First-principles data

Compound & Space group & Functional & Direction-averaged hole mass m$_h$ (harmonic mean) [mₑ] & Isotropic shear modulus μ (Hill approximation) [GPa] & Young's modulus E in the Hill approximation [GPa] & C11 [GPa] & C12 [GPa] \\
\hline
AgCuAl$_2$Se$_4$ & I$\bar{4}$2m, tetragonal & PBEsol & 0.249 & 22.34 & 60.43 & 87.02 & 60.71 \\